the reaction AlH* → Al* + H* on Al/Rh-terminated RhAl(110) was studied in harmonic transition-state theory on rev-vdW-DF2 (remark: this method missed its lab check on barriers), where its log10 of the forward rate constant in s⁻¹ (200 °C) equals 9.8, its log10 of the forward rate constant in s⁻¹ (300 °C) equals 10.4, its log10 of the forward rate constant in s⁻¹ (400 °C) equals 10.8 and its log10 of the backward rate constant in s⁻¹ (300 °C, per site at unit coverages) equals 10.1.

the H-transfer step from adsorbed Ru(CH₂CHCHCH₂)(CO)₃ to the Ru(0001) surface, Ru(CH₂CHCHCH₂)(CO)₃* → Ru(CH₂CHCHCH)(CO)₃* + H* was studied in harmonic transition-state theory on RPBE//rev-vdW-DF2, where its log10 of the forward rate constant in s⁻¹ (200 °C) equals 10.8, its log10 of the forward rate constant in s⁻¹ (300 °C) equals 11.3, its log10 of the forward rate constant in s⁻¹ (400 °C) equals 11.6, its log10 of the backward rate constant in s⁻¹ (300 °C, per site at unit coverages) equals 7.7 and its log10 of the reaction probability per collision from the gas (300 °C) equals 0.0.

Within harmonic transition-state theory on rev-vdW-DF2, the step Si₃H₈* + F* → SiH₃SiH₂SiH₂* + HF* on the Si-terminated (112) facet of the tetragonal phase of MoSi₂ (remark: this method missed its lab check on barriers) is found to have a log10 of the forward rate constant in s⁻¹ (200 °C, per site at unit coverages) of -7.9, a log10 of the forward rate constant in s⁻¹ (300 °C, per site at unit coverages) of -4.5, a log10 of the forward rate constant in s⁻¹ (400 °C, per site at unit coverages) of -2.0 and a log10 of the backward rate constant in s⁻¹ (300 °C, per site at unit coverages) of 2.4.

Within harmonic transition-state theory on RPBE//rev-vdW-DF2, the reaction H2O2* + Cl* → OOH* + HCl* on Rh(111) (remark: only an estimate, as no saddle converged) is found to have a log10 of the forward rate constant in s⁻¹ (200 °C, per site at unit coverages) of 2.1, a log10 of the forward rate constant in s⁻¹ (300 °C, per site at unit coverages) of 4.1 and a log10 of the forward rate constant in s⁻¹ (400 °C, per site at unit coverages) of 5.6.

the reaction NbHCp2* → NbCp2* + H* on Si-terminated NbSi2(10-12) was studied in harmonic transition-state theory on optB88-vdW//rev-vdW-DF2 (remark: the same calculation in rev-vdW-DF2 missed its lab check on barriers; the surface itself rearranges; the barrier may be far too high, as the path may not begin at the reactant's lowest pose), where its log10 of the forward rate constant in s⁻¹ (200 °C) equals 3.9, its log10 of the forward rate constant in s⁻¹ (300 °C) equals 5.5, its log10 of the forward rate constant in s⁻¹ (400 °C) equals 6.7 and its log10 of the backward rate constant in s⁻¹ (300 °C, per site at unit coverages) equals 6.2.

Within harmonic transition-state theory on rev-vdW-DF2, the loss of one O atom from adsorbed CO₂ to the Ni/Si-terminated NiSi(111) surface, leaving CO* and O* (remark: this method missed its lab check on barriers) is found to have a log10 of the forward rate constant in s⁻¹ (200 °C) of 7.9, a log10 of the forward rate constant in s⁻¹ (300 °C) of 8.9, a log10 of the forward rate constant in s⁻¹ (400 °C) of 9.6, a log10 of the backward rate constant in s⁻¹ (300 °C, per site at unit coverages) of 2.8 and a log10 of the reaction probability per collision from the gas (300 °C) of -0.1.

the reaction Al(CH₃)₂BrCl* + TiBr₃* → Ti(CH₃)Br₃* + Al(CH₃)BrCl* on the Al-terminated Al₃Ti(110) surface was studied in harmonic transition-state theory on optB88-vdW//rev-vdW-DF2 (remark: the same calculation in rev-vdW-DF2 missed its lab check on barriers; the program warned about an electronic state; the saddle is only one stage's, and another may be higher; DFT didn't follow the whole path), where its log10 of the forward rate constant in s⁻¹ (200 °C, per site at unit coverages) equals 2.2, its log10 of the forward rate constant in s⁻¹ (300 °C, per site at unit coverages) equals 3.9 and its log10 of the forward rate constant in s⁻¹ (400 °C, per site at unit coverages) equals 5.1.

Within harmonic transition-state theory on optB88-vdW//rev-vdW-DF2, the elementary step AlH(CH₃)₂I* + TiI₃* → Ti(CH₃)I₃* + AlH(CH₃)I* on the Al-terminated (110) surface of γ-TiAl (remark: the same calculation in rev-vdW-DF2 missed its lab check on barriers; an adsorbate has partly split; only an estimate, as no saddle converged) is found to have a log10 of the forward rate constant in s⁻¹ (200 °C, per site at unit coverages) of 10.4, a log10 of the forward rate constant in s⁻¹ (300 °C, per site at unit coverages) of 10.7 and a log10 of the forward rate constant in s⁻¹ (400 °C, per site at unit coverages) of 11.0.

Within harmonic transition-state theory on optB88-vdW//rev-vdW-DF2, the loss of one H atom from adsorbed CH₂OH to the Al/Co-terminated CoAl(110) surface, leaving HCHO* and H* (remark: the same calculation in rev-vdW-DF2 missed its lab check on barriers) is found to have a log10 of the forward rate constant in s⁻¹ (200 °C) of 8.1, a log10 of the forward rate constant in s⁻¹ (300 °C) of 9.0, a log10 of the forward rate constant in s⁻¹ (400 °C) of 9.6 and a log10 of the backward rate constant in s⁻¹ (300 °C, per site at unit coverages) of -0.2.

the H-transfer step from adsorbed COOH to the Mo(321) surface, COOH* → CO₂* + H* was studied in harmonic transition-state theory on r2SCAN+rVV10//rev-vdW-DF2 (remark: the same calculation in rev-vdW-DF2 missed its lab check on barriers), where its log10 of the forward rate constant in s⁻¹ (200 °C) equals 7.5, its log10 of the forward rate constant in s⁻¹ (300 °C) equals 8.4, its log10 of the forward rate constant in s⁻¹ (400 °C) equals 9.0 and its log10 of the backward rate constant in s⁻¹ (300 °C, per site at unit coverages) equals -4.1.

Within harmonic transition-state theory on RPBE//rev-vdW-DF2, the reaction SiHCH3* → SiCH3* + H* on Si-terminated ZrSi2(021) (axes c < a < b) is found to have a log10 of the forward rate constant in s⁻¹ (200 °C) of 11.0, a log10 of the forward rate constant in s⁻¹ (300 °C) of 11.4, a log10 of the forward rate constant in s⁻¹ (400 °C) of 11.7 and a log10 of the backward rate constant in s⁻¹ (300 °C, per site at unit coverages) of 6.9.

Within harmonic transition-state theory on optB88-vdW//rev-vdW-DF2, dissociation of adsorbed NH₃ into NH₂* and H* on Si-terminated CoSi₂(111) (remark: the same calculation in rev-vdW-DF2 missed its lab check on barriers; a stray imaginary mode, so a lower structure may lie near) is found to have a log10 of the forward rate constant in s⁻¹ (200 °C) of 5.1, a log10 of the forward rate constant in s⁻¹ (300 °C) of 6.5, a log10 of the forward rate constant in s⁻¹ (400 °C) of 7.5, a log10 of the backward rate constant in s⁻¹ (300 °C, per site at unit coverages) of 3.7 and a log10 of the reaction probability per collision from the gas (300 °C) of -2.4.

the reaction CuH* + H* → Cu* + H2* on Al-terminated θ-CuAl2(001) was studied in harmonic transition-state theory on r2SCAN+rVV10//rev-vdW-DF2 (remark: the same calculation in rev-vdW-DF2 missed its lab check on barriers; the saddle is only one stage's, and another may be higher; a lower minimum lies just before the saddle; DFT didn't follow the whole path), where its log10 of the forward rate constant in s⁻¹ (200 °C, per site at unit coverages) equals 8.1, its log10 of the forward rate constant in s⁻¹ (300 °C, per site at unit coverages) equals 9.0 and its log10 of the forward rate constant in s⁻¹ (400 °C, per site at unit coverages) equals 9.7.

the reaction Ir(acac)* → Ir(CH3C(O)CC(CH3)O)* + H* on Ir(211) (acac: acetylacetonate) was studied in harmonic transition-state theory on optB88-vdW//rev-vdW-DF2 (remark: the same calculation in rev-vdW-DF2 missed its lab check on barriers), where its log10 of the forward rate constant in s⁻¹ (200 °C) equals 6.1, its log10 of the forward rate constant in s⁻¹ (300 °C) equals 7.4, its log10 of the forward rate constant in s⁻¹ (400 °C) equals 8.3 and its log10 of the backward rate constant in s⁻¹ (300 °C, per site at unit coverages) equals 4.4.

the reaction HCN* → CH* + N* on Si-terminated C49-TiSi2(021) (axes a < c < b) was studied in harmonic transition-state theory on r2SCAN+rVV10//rev-vdW-DF2 (remark: the same calculation in rev-vdW-DF2 missed its lab check on barriers), where its log10 of the forward rate constant in s⁻¹ (200 °C) equals 5.9, its log10 of the forward rate constant in s⁻¹ (300 °C) equals 7.2, its log10 of the forward rate constant in s⁻¹ (400 °C) equals 8.1, its log10 of the backward rate constant in s⁻¹ (300 °C, per site at unit coverages) equals -5.4 and its log10 of the reaction probability per collision from the gas (300 °C) equals 0.0.

Within harmonic transition-state theory on r2SCAN+rVV10//rev-vdW-DF2, SiCl₃F(ads) → SiCl₃(ads) + F(ads) on Si-terminated RhSi(011) (MnP type, axes b < a < c) (remark: the same calculation in rev-vdW-DF2 missed its lab check on barriers; further bonds break past the saddle) is found to have a log10 of the forward rate constant in s⁻¹ (200 °C) of 2.3, a log10 of the forward rate constant in s⁻¹ (300 °C) of 4.0, a log10 of the forward rate constant in s⁻¹ (400 °C) of 5.2, a log10 of the backward rate constant in s⁻¹ (300 °C, per site at unit coverages) of -6.0 and a log10 of the reaction probability per collision from the gas (300 °C) of -8.1.

the reaction RuCp2* + H* → Ru(Cp)* + CpH* on Al-terminated RuAl(100) was studied in harmonic transition-state theory on RPBE//rev-vdW-DF2 (remark: the path may rise further; only an estimate, as no saddle converged), where its log10 of the forward rate constant in s⁻¹ (200 °C, per site at unit coverages) equals -10.4, its log10 of the forward rate constant in s⁻¹ (300 °C, per site at unit coverages) equals -6.6, its log10 of the forward rate constant in s⁻¹ (400 °C, per site at unit coverages) equals -3.9 and its log10 of the backward rate constant in s⁻¹ (300 °C, per site at unit coverages) equals -17.6.

the reaction AlClF* → AlF* + Cl* on Al/Ir-terminated IrAl(110) was studied in harmonic transition-state theory on RPBE//rev-vdW-DF2, where its log10 of the forward rate constant in s⁻¹ (200 °C) equals 7.5, its log10 of the forward rate constant in s⁻¹ (300 °C) equals 8.4, its log10 of the forward rate constant in s⁻¹ (400 °C) equals 9.1 and its log10 of the backward rate constant in s⁻¹ (300 °C, per site at unit coverages) equals 11.1.

the reaction CH3CH(CH2)NC(CH3)NCH(CH3)CH3* → CH3CH(CH3)NC(CH3)NC(CH2)CH3* + H* on Co/Si-terminated CoSi(100) was studied in harmonic transition-state theory on optB88-vdW//rev-vdW-DF2 (remark: the same calculation in rev-vdW-DF2 missed its lab check on barriers; the barrier may be too low, as DFT didn't follow the whole path), where its log10 of the forward rate constant in s⁻¹ (200 °C) equals 4.4, its log10 of the forward rate constant in s⁻¹ (300 °C) equals 5.9, its log10 of the forward rate constant in s⁻¹ (400 °C) equals 7.0 and its log10 of the backward rate constant in s⁻¹ (300 °C, per site at unit coverages) equals 4.7.

the reaction CH3N(C)CH3* + O* → CH3N(C)CH2* + OH* on W(110) was studied in harmonic transition-state theory on rev-vdW-DF2 (remark: this method missed its lab check on barriers), where its log10 of the forward rate constant in s⁻¹ (200 °C, per site at unit coverages) equals -1.3, its log10 of the forward rate constant in s⁻¹ (300 °C, per site at unit coverages) equals 1.1, its log10 of the forward rate constant in s⁻¹ (400 °C, per site at unit coverages) equals 2.8 and its log10 of the backward rate constant in s⁻¹ (300 °C, per site at unit coverages) equals 9.3.

Within harmonic transition-state theory on rev-vdW-DF2, the reaction CH2CHCH2* → CH2CHCH* + H* on Ni(111) (remark: this method missed its lab check on barriers) is found to have a log10 of the forward rate constant in s⁻¹ (200 °C) of 8.3, a log10 of the forward rate constant in s⁻¹ (300 °C) of 9.1, a log10 of the forward rate constant in s⁻¹ (400 °C) of 9.7 and a log10 of the backward rate constant in s⁻¹ (300 °C, per site at unit coverages) of 8.5.

the reaction Mo(CH3C(CH2)(CH3)N)* → Mo* + CH3C(CH2)(CH3)N* on Mo/N-terminated β-Mo2N(001) was studied in harmonic transition-state theory on RPBE//rev-vdW-DF2 (remark: the barrier may be too low, as DFT didn't follow the whole path), where its log10 of the forward rate constant in s⁻¹ (200 °C) equals 3.9, its log10 of the forward rate constant in s⁻¹ (300 °C) equals 5.5, its log10 of the forward rate constant in s⁻¹ (400 °C) equals 6.7 and its log10 of the backward rate constant in s⁻¹ (300 °C, per site at unit coverages) equals 8.9.

Within harmonic transition-state theory on RPBE//rev-vdW-DF2, dissociation of adsorbed Al(CH₃)₂BrCl into Al(CH₃)₂Cl* and Br* on Al-terminated Al₃Ta(110) is found to have a log10 of the forward rate constant in s⁻¹ (200 °C) of 6.5, a log10 of the forward rate constant in s⁻¹ (300 °C) of 7.6, a log10 of the forward rate constant in s⁻¹ (400 °C) of 8.4 and a log10 of the backward rate constant in s⁻¹ (300 °C, per site at unit coverages) of 7.3.

Within harmonic transition-state theory on rev-vdW-DF2, the H-transfer step from adsorbed AlH₃Cl to the Cu(111) surface, AlH₃Cl* → AlH₂Cl* + H* (remark: this method missed its lab check on barriers) is found to have a log10 of the forward rate constant in s⁻¹ (200 °C) of 12.3, a log10 of the forward rate constant in s⁻¹ (300 °C) of 12.4, a log10 of the forward rate constant in s⁻¹ (400 °C) of 12.5 and a log10 of the backward rate constant in s⁻¹ (300 °C, per site at unit coverages) of 11.6.